DFT results

Crystal & System & Theory & Remark & Result \\
\hline
N vacancy near the pseudomorphic Al0.5Ga0.5N/GaN(0001) interface & d = 3.5 Å into Al0.5Ga0.5N from interface 1, (0001) Ga-face of GaN abutting Al0.5Ga0.5N, NN: 2 Al + 2 Ga & HSE06 & one site in one model; a metastable level; this method missed its lab check; includes rebonding & vertical CTL from q = +3 to q = +2 with respect to the GaN VBM 1.77 eV; relaxation energy after the vertical transition from charge +3 to +2 1.04 eV; mass-weighted distortion ΔQ (+3/+2) 3.8 amu^½ Å \\
Ga vacancy point defect near the junction of GaN(0001) and Al0.25Ga0.75N lattice-coherent with it in the plane & Al0.25Ga0.75N side of interface 2, which is the N-polar (000-1) face of GaN, 6.1 Å in, 4 N nearest neighbours & HSE06 & one site in one model; this method missed its lab check & vertical CTL from q = 0 to q = -1 with respect to the GaN VBM 1.91 eV; relaxation energy after the vertical transition from charge 0 to -1 0.59 eV; vertical CTL from q = -1 to q = 0 with respect to the GaN VBM 0.78 eV; relaxation energy after the vertical transition from charge -1 to 0 0.54 eV; mass-weighted distortion ΔQ (0/-1) 2.0 amu^½ Å \\